{"formula": "tin hafnium sulfide Sn2HfS6", "case": "two-dimensional structure", "xc": "DFT-HSE06", "remark": "doubtful: it includes the strain energy of another functional's geometry", "E_form [eV per atom]": -0.82}
{"formula": "intermetallic Sc3Co2Ga", "sg": "P4/mmm, No. 123", "case": "spins ferromagnetic", "xc": "WC", "remark": "doubtful: it includes the strain energy of another functional's geometry", "E_form [eV per atom]": -0.46}
{"formula": "In8Al2P8BiSb", "sg": "Pm", "xc": "DFT-r2SCAN", "E_form [eV per atom]": -0.32}
{"formula": "ordered Mg0.8Zn0.2Te", "sg": "R-3m, No. 166", "xc": "PET-MAD-S 1.6 (machine-learned potential)", "E_form [eV per atom]": -0.83}
{"formula": "ordered MoSe1.25Te0.75", "sg": "P3m1, No. 156", "xc": "r2SCAN+D3(BJ)", "E_form [eV per atom]": -0.56}
{"formula": "Co2Si3", "sg": "P-4c2", "xc": "SevenNet-0 (machine-learned potential)", "E_form [eV per atom]": -0.40}
{"formula": "ordered Sn0.5Ge0.5", "sg": "P63mc, No. 186", "xc": "DFT-PBEsol", "E_form [eV per atom]": 0.04}
{"formula": "ordered In0.25Ga0.75As0.25Sb0.75", "sg": "P3m1, No. 156", "xc": "DFT (LDA)", "remark": "doubtful: it includes the strain energy of another functional's geometry", "E_form [eV per atom]": -0.09}
{"formula": "Ga2BaGeO6", "sg": "R-3, No. 148", "case": "R-3 order with 33% unlike pairs", "xc": "DFT-HSE06", "E_form [eV per atom]": -2.08}
{"formula": "HfZrGeO6", "sg": "I4mm", "xc": "r2SCAN+rVV10", "remark": "doubtful: it includes the strain energy of another functional's geometry", "E_form [eV per atom]": -2.90}
{"formula": "CoCuAl5", "sg": "R3m", "xc": "PET-OMat-S (machine-learned potential)", "E_form [eV per atom]": -0.14}
{"formula": "iron ruthenium silicide FeRu5Si4", "sg": "P4/mmm, No. 123", "xc": "DFT-PBEsol", "remark": "not the ground state", "E_form [eV per atom]": -0.56}
{"formula": "C3H3BrN2O3", "sg": "P21/m, No. 11", "xc": "HSE06+D3(BJ)", "remark": "doubtful: it includes the strain energy of another functional's geometry", "E_form [eV per atom]": -0.10}
{"formula": "intermetallic CoPtCuAl5", "sg": "P4mm, No. 99", "xc": "SCAN", "remark": "doubtful: it includes the strain energy of another functional's geometry", "E_form [eV per atom]": -0.55}
{"formula": "intermetallic Ba2CaAu", "sg": "Pmmn, No. 59", "xc": "DFT-PBEsol", "E_form [eV per atom]": -0.34}
{"formula": "HfGaS2", "sg": "R-3m", "xc": "optB88-vdW", "E_form [eV per atom]": -1.32}